Calculated properties

With rVV10, we obtain for triclinic PSiF7 (#2) a formation energy from the elements of -2.45 eV/atom. Calculations on monoclinic Pb8S5SeTe2 (#10) with optB88-vdW (remark: doubtful: it includes the strain energy of another functional's geometry) yield a formation energy from the elements of -0.65 eV/atom. With LAK, we obtain for trigonal Cr3Ta2C2N3 (#156) (remark: doubtful: it includes the strain energy of another functional's geometry) a formation energy from the elements of -0.26 eV/atom. Calculations on rhombohedral ZnPdY2O6 (#148) with SCAN+rVV10 yield a formation energy from the elements of -2.52 eV/atom. With LDA, we obtain for Sc2GeS (P3m1) (remark: doubtful: it includes the strain energy of another functional's geometry) a formation energy from the elements of -1.39 eV/atom. Calculations on monoclinic Pb5SnS3TeSe2 (#8) with WC (remark: doubtful: it includes the strain energy of another functional's geometry) yield a formation energy from the elements of -0.55 eV/atom. With PET-MAD-S 1.6 (machine-learned potential), we obtain for tetragonal TaCs2Cl4I2 (#139) a formation energy from the elements of -1.72 eV/atom. With rSCAN, we obtain for tetragonal IrTa2Ge2 (#127) (remark: doubtful: it includes the strain energy of another functional's geometry) a formation energy from the elements of -0.22 eV/atom. Calculations on trigonal Sn2As2Te5 (#164) with rev-vdW-DF2 yield a formation energy from the elements of -0.13 eV/atom. Calculations on PbSi4C4Sn (Cm) with LAK (remark: doubtful: it includes the strain energy of another functional's geometry) yield a formation energy from the elements of 0.60 eV/atom. With MS-PBEl, we obtain for tetragonal Al2NiPt (#123) a formation energy from the elements of -0.87 eV/atom. Calculations on Ga4BP5 (R3m) with optB88-vdW (remark: doubtful: it includes the strain energy of another functional's geometry) yield a formation energy from the elements of -0.28 eV/atom. With LDA, we obtain for monoclinic AlInBSb3 (#8) (Cm-ordered, unlike-pair fraction 57%) a formation energy from the elements of 0.15 eV/atom. With PBEsol, we obtain for cubic VAg3NaTe4 (#215) a formation energy from the elements of -0.20 eV/atom. Calculations on HfRuIn5 (P4/mmm) with HSE06 yield a formation energy from the elements of -0.17 eV/atom. With PBEsol, we obtain for tetragonal MnMg4Se4Te (#82) a formation energy from the elements of -0.93 eV/atom.